Calculated properties

Within MACE-MPA-0 (machine-learned potential), a neutral chromium vacancy (V_Cr) in Cr1 N3 Nb1 W1 (#8) (24-atom supercell, referenced to the pure elements) is found to have a defect formation energy of 0.59 eV.